Calculated properties

r2SCAN meta-GGA run on Al2ZnHf3 [P4/mmm] finished: intrinsic resistivity at 300 K = 33.5 μΩ-cm
DFT (PBEsol) run on Ru2Sc3Mg [P4/mmm] finished: intrinsic resistivity at 300 K = 12.5 μΩ-cm
r2SCAN meta-GGA run on ZnGa6La [P4/mmm] finished: intrinsic resistivity at 300 K = 16.7 μΩ-cm
DFT (PBEsol) run on AlCu5Ag2 [I4/mmm], in the unit cell of Ag2Zn5Al finished: intrinsic resistivity at 300 K = 7.6 μΩ-cm
DFT (PBEsol) run on WCuPtNi [I-4m2] finished: intrinsic resistivity at 300 K = 31.5 μΩ-cm
DFT (PBEsol) run on Cu2As [Fm-3m], in the unit cell of Rh2As finished: intrinsic resistivity at 300 K = 12.9 μΩ-cm
r2SCAN meta-GGA run on CuRuW2 [Cmmm] finished: intrinsic resistivity at 300 K = 15.3 μΩ-cm
r2SCAN meta-GGA run on Y2NS [P6_3/mmc] finished: intrinsic resistivity at 300 K = 39.9 μΩ-cm
r2SCAN meta-GGA run on Ca2Li3Ga [Cm] finished: intrinsic resistivity at 300 K = 51.3 μΩ-cm
r2SCAN meta-GGA run on Sn2Rh2Sr [I4/mmm] finished: intrinsic resistivity at 300 K = 17.7 μΩ-cm
r2SCAN meta-GGA run on Cu2Ir [P-3m1] finished: intrinsic resistivity at 300 K = 9.8 μΩ-cm
DFT (PBEsol) run on MoWSi2 [Imm2] finished: intrinsic resistivity at 300 K = 15.1 μΩ-cm
r2SCAN meta-GGA run on NiRu2Sc3 [P4/mmm] finished: intrinsic resistivity at 300 K = 6.9 μΩ-cm
DFT (PBEsol) run on Ru3Ta [I4/mmm] finished: intrinsic resistivity at 300 K = 16.4 μΩ-cm
DFT (PBEsol) run on Cu6AuGe [P-6m2] finished: intrinsic resistivity at 300 K = 9.6 μΩ-cm
r2SCAN meta-GGA run on Au [R-3m] finished: intrinsic resistivity at 300 K = 3.6 μΩ-cm [experiment: Au (fcc, Fm-3m): resistivity 2.2 μΩ cm (300 K)]
DFT (PBEsol) run on CdZnPt2Sr [I-4m2] finished: intrinsic resistivity at 300 K = 13.7 μΩ-cm
DFT (PBEsol) run on TiTa2N [P4/nmm] finished: intrinsic resistivity at 300 K = 29.0 μΩ-cm
DFT (PBEsol) run on NbTaGe [I4mm], in the unit cell of TaNbSn finished: intrinsic resistivity at 300 K = 35.8 μΩ-cm
DFT (PBEsol) run on NiZnRuTa [Pmmm] finished: intrinsic resistivity at 300 K = 23.4 μΩ-cm
DFT (PBEsol) run on RuCo2NiSi8 [P4/mmm], +3% biaxial strain in the (001) plane finished: intrinsic resistivity at 300 K = 39.1 μΩ-cm
DFT (PBEsol) run on IrPdIn [C2/m] finished: intrinsic resistivity at 300 K = 38.9 μΩ-cm
DFT (PBEsol) run on InTi6Si [P-6m2] finished: intrinsic resistivity at 300 K = 123.9 μΩ-cm
DFT (PBEsol) run on Cu6MoTi2 [P6/mmm] finished: intrinsic resistivity at 300 K = 19.4 μΩ-cm
r2SCAN meta-GGA run on Zn6TiMg2 [P6/mmm] finished: intrinsic resistivity at 300 K = 30.4 μΩ-cm
DFT (PBEsol) run on BaGeAs [P-6m2] finished: intrinsic resistivity at 300 K = 49.8 μΩ-cm
r2SCAN meta-GGA run on IrTiSi [P-62m] finished: intrinsic resistivity at 300 K = 148.5 μΩ-cm
DFT (PBEsol) run on CoNbSi [P4/nmm] finished: intrinsic resistivity at 300 K = 23.4 μΩ-cm
DFT (PBEsol) run on ScYCTe [P-3m1] finished: intrinsic resistivity at 300 K = 56.0 μΩ-cm
r2SCAN meta-GGA run on La4Sc [I4/m] (remark: doubtful) finished: intrinsic resistivity at 300 K = 181.6 μΩ-cm
DFT (PBEsol) run on PdGeTe [F-43m] (remark: doubtful) finished: intrinsic resistivity at 300 K = 23.4 μΩ-cm
r2SCAN meta-GGA run on CoRuLaAs2 [I-4m2] finished: intrinsic resistivity at 300 K = 39.0 μΩ-cm